First-principles data

(100)-oriented tetragonal CaAl2Te4 surface (P4/nbm), 8.0 Å thick by HSE03 -> calculated band gap 2.55 eV
tetragonal CaPtPdGa2 (P4/nmm) by GGA-PBEsol -> calculated band gap 0.00 eV
(100)-oriented tetragonal ScHfTi2Sb2 surface (I4mm), 5.9 Å thick by r²SCAN -> calculated band gap 0.00 eV
La2OS2, film with its surfaces parallel to the (010) planes, film thickness ~8 Å, plane indexed on the ordered lattice, Se replacing the outermost S atoms by HISS -> calculated band gap 2.83 eV
Ta4IrRuAl6 (P-3m1) by HSE -> calculated band gap 0.00 eV
(010)-oriented orthorhombic Cs2CaClI3 surface (Immm), 9.1 Å thick by HSEsol -> calculated band gap 4.41 eV
V2CrS6 (C2/m), sheet, 1 layer by DFT-LDA -> calculated band gap 0.00 eV
orthorhombic Fe6CoNi5Pt2 (Amm2) by r²SCAN -> calculated band gap 0.00 eV
BaAuO2 (P63/mmc) by WC (remark: doubtful: a missing or small moment may come from starting with too little spin, or none) -> calculated band gap 0.00 eV
(110)-oriented cubic YRhPdZn surface (F-43m), 9.1 Å thick by HLE17 -> calculated band gap 0.00 eV
(100)-oriented tetragonal CsSrBi surface (P4/nmm), 11.4 Å thick by HSE -> calculated band gap 1.01 eV
LaNi2SbN (Cmcm), (100) surface, 5.6 Å film by GGA-PBEsol -> calculated band gap 0.00 eV
HfZrV2Se8 (C2/m), sheet, 1 layer by HSE12s -> calculated band gap 0.00 eV
(001)-oriented monoclinic TaPd2Au6 surface (C2/m), 12.2 Å thick by MS-B86bl -> calculated band gap 0.00 eV
HoOF (R-3m) by GGA-PBEsol (remark: doubtful) -> calculated band gap 0.58 eV
Sn3Se4 (C2/m) by TM -> calculated band gap 0.00 eV